| Compound | System | Method | Remark | Result |
|---|---|---|---|---|
| (110)-oriented silicon with hydrogen surface termination outside the reaction site | band of the Si-H stretch of SiH bonded to three Si (one mode per cell) beside the reacting site before the step H2O(g) → OH* + H* (at two bonded surface atoms (bare Si and bare Si)), 1.3 nm² cell | r2SCAN+rVV10 | - | mean bond length ⟨r⟩ of the stretching bonds 1.496 Å; Cartesian harmonic force constant k coupling the two atoms along their bond 15.7 eV/Å² |
| clean InAs(110) | band of the antisymmetric N-C stretch of CH3 bonded to N (one mode per cell) at the reacting site after the step SiMe3(NMe2) → SiMe3* + NMe2*, 1.6 nm² cell | rev-vdW-DF2 | the product may have lower forms | mean bond length ⟨r⟩ of the stretching bonds 1.448 Å |
| (0001)-oriented β-Si3N4 with 6.0 NH2 and 6.0 NH surface species per nm² | band of the Si-N stretch of NH2 bonded to Si (mixed with the motion of the slab's own bonds; the higher in wavenumber of 2 such; 2 modes per cell) at the reacting site before the step N-H* + N-Hf(NH2)3* → (N)2Hf(NH2)2* + NH3 (earlier: HfCl4 binds at N-H and loses Cl as HCl, then NH3 replaces the grafted group's Cl with NH2, releasing HCl (three times)), 1.5 nm² cell | rev-vdW-DF2 | - | mean bond length ⟨r⟩ of the stretching bonds 1.734 Å |
| bare (110)-oriented Mo | band of the Si-H stretch of SiH bonded to three Mo (one mode per cell) at the reacting site after the step SiH3(NiPr2) → SiH3* + NiPr2*, 1.1 nm² cell | r2SCAN+rVV10 | the product may have lower forms | mean bond length ⟨r⟩ of the stretching bonds 1.489 Å; Cartesian harmonic force constant k coupling the two atoms along their bond 16.2 eV/Å² |
| clean monoclinic ZrO2(-111) surface | band of the symmetric Si-C stretch of CH3 bonded to Si (one mode per cell) at the reacting site after the step SiMe3(NMe2) → SiMe3* + NMe2*, 1.3 nm² cell | rev-vdW-DF2 | the product may have lower forms | mean bond length ⟨r⟩ of the stretching bonds 1.878 Å |
| amorphous InGaZnO4 slab bearing 6.9 OH per square nanometer of surface | band of the Ga-O stretch of OH bonded to Ga (mixed with the bend of OH bonded to two Zn; the lower in wavenumber of 2 such; 2 modes per cell) at the reacting site before the step O-H* + HfCl4 → O-HfCl3* + HCl, 1.2 nm² cell | rev-vdW-DF2 | one small patch, and a learned potential made the glass | mean bond length ⟨r⟩ of the stretching bonds 1.840 Å |
| bare Ru(0001) | band of the antisymmetric C-H stretch of CH3 bonded to N (the highest in wavenumber of 3 such; 2 modes per cell) at the reacting site after the step Ta(NMe2)5 → Ta(NMe2)4* + NMe2*, 1.0 nm² cell | rev-vdW-DF2 | the product may have lower forms | mean bond length ⟨r⟩ of the stretching bonds 1.098 Å |
| ZB ZnS(110) at a coverage of 1 H2S per top-layer Zn (2/3 as H2S*, 1/3 as SH* + H*) | band of the Mo-Cl stretch of Cl bonded to Mo (mixed with the skeletal bend at Mo bonded to Cl, two O and S; one mode per cell) at the reacting site after the step S-H* + MoO2Cl2 → S-MoO2Cl* + HCl, 1.2 nm² cell | r2SCAN+rVV10 | the product may have lower forms | mean bond length ⟨r⟩ of the stretching bonds 2.270 Å; Cartesian harmonic force constant k coupling the two atoms along their bond 14.9 eV/Å² |
| α-cristobalite SiO2(101) surface with 4.9 single silanol groups per nm² | band of the Si-O stretch of OH bonded to Si (mixed with the motion of the slab's own bonds; bend of OH bonded to Si; 5 modes per cell) at the reacting site before the step Ta-O-H* + HfCl4 → Ta-O-HfCl3* + HCl (earlier: TaCl5 binds at O-H and loses Cl as HCl, then H2O replaces the grafted group's Cl with OH, releasing HCl (four times)), 1.6 nm² cell | r2SCAN+rVV10 | - | mean bond length ⟨r⟩ of the stretching bonds 1.625 Å; Cartesian harmonic force constant k coupling the two atoms along their bond 26.9 eV/Å²; weight of the assigned motion in the band 64 % |
| hydroxylated α-Al2O3(0001) (15.3 bridging OH/nm²) | band of the O-H stretch of OH bonded to two Al (the lower in wavenumber of 2 such; 2 modes per cell) at the reacting site before the step O-H* + HfBr4 → O-HfBr3* + HBr, 1.4 nm² cell | rev-vdW-DF2 | - | mean bond length ⟨r⟩ of the stretching bonds 0.972 Å |
| bare (111)-oriented Al | band of the Mo-Cl stretch of Cl bonded to Mo (one mode per cell) at the reacting site after the step MoO2Cl2 → MoOCl2* + O*, 1.1 nm² cell | DFT-PBEsol | the product may have lower forms | mean bond length ⟨r⟩ of the stretching bonds 2.380 Å |
| bare hexagonal La2O3(0001) | band of the C-H stretch of CH3 bonded to N (the 2nd highest in wavenumber of 3 such; one mode per cell) at the reacting site after the step SiMe3(NMe2) → SiMe3* + NMe2*, 1.2 nm² cell | rev-vdW-DF2 | the product may have lower forms | mean bond length ⟨r⟩ of the stretching bonds 1.118 Å |
| Si0.5Ge0.5(100), dimers OH-terminated on Si and H-terminated on Ge, alternating sides along the row | band of the Ge-H stretch of GeH bonded to Ge and two Si (one mode per cell) at the reacting site before the step O-H* + MoO2Cl2 → O-MoO2Cl* + HCl, 1.2 nm² cell | r2SCAN+rVV10 | one random arrangement of the alloy | mean bond length ⟨r⟩ of the stretching bonds 1.545 Å; Cartesian harmonic force constant k coupling the two atoms along their bond 14.6 eV/Å² |
| W(110), with half a layer of O in threefold hollows (2×1) | band of the Si-O stretch of O bonded to Si and three W (mixed with the symmetric W-O stretch of O bonded to Si and three W; one mode per cell) at the reacting site after the step SiMe3(NMe2) → SiMe3* + NMe2*, 1.1 nm² cell | DFT-PBEsol | the product may have lower forms | mean bond length ⟨r⟩ of the stretching bonds 1.741 Å |
| amorphous HfO2 slab bearing 6.7 OH per square nanometer of surface | band of the Hf-O stretch of O bonded to Hf and Mo (the lower in wavenumber of 2 such; one mode per cell) at the reacting site after the step O-H* + MoO2Cl2 → O-MoO2Cl* + HCl, 1.2 nm² cell | r2SCAN+rVV10 | one small patch, and a learned potential made the glass; the product may have lower forms | mean bond length ⟨r⟩ of the stretching bonds 2.150 Å; Cartesian harmonic force constant k coupling the two atoms along their bond 3.8 eV/Å²; weight of the assigned motion in the band 45 % |
| 4H-SiC(0001), with one OH on each top Si atom | band of the Si-O stretch of OH bonded to Si (mixed with the bend of OH bonded to Si; motion of the slab's own bonds; 9 modes per cell) at the reacting site after the step O-H* + HfCl4 → O-HfCl3* + HCl, 1.0 nm² cell | DFT-PBEsol | an idealized termination; the product may have lower forms | mean bond length ⟨r⟩ of the stretching bonds 1.657 Å |
| bare β-Ga2O3(010) | band of the Mo-O stretch of O bonded to Mo (one mode per cell) at the reacting site after the step MoO2Cl2 → MoO2Cl* + Cl*, 1.4 nm² cell | r2SCAN+rVV10 | other bonds also changed, which the equation doesn't show; the product may have lower forms | mean bond length ⟨r⟩ of the stretching bonds 1.671 Å; Cartesian harmonic force constant k coupling the two atoms along their bond 52.8 eV/Å² |
| bare anatase TiO2(101) | band of the Mo-O stretch of O bonded to Mo and two Ti (mixed with the symmetric Mo-O stretch of O bonded to Mo and Ti; one mode per cell) at the reacting site after the step MoO2Cl* → MoO2* + Cl* (earlier: MoO2Cl2 dissociates at its bond to Cl), 1.2 nm² cell | DFT-PBEsol | the product may have lower forms | mean bond length ⟨r⟩ of the stretching bonds 1.862 Å |
| bare Cu(111) | band of the C-H stretch of CH bonded to two C and Ru (5 modes per cell) at the reacting site after the step RuCp2 → Ru(C5H5)* + C5H5*, 0.9 nm² cell | r2SCAN+rVV10 | the product may have lower forms | mean bond length ⟨r⟩ of the stretching bonds 1.081 Å; Cartesian harmonic force constant k coupling the two atoms along their bond 33.9 eV/Å² |
| saturated AlN(10-10) with one Al–OH bond per topmost Al and one N–H bond per topmost N | band of the symmetric Si-C stretch of CH3 bonded to Si (one mode per cell) at the reacting site after the step O-H* + SiMe3(NMe2) → O-SiMe3* + HNMe2, 0.9 nm² cell | DFT-PBEsol | the product may have lower forms | mean bond length ⟨r⟩ of the stretching bonds 1.873 Å |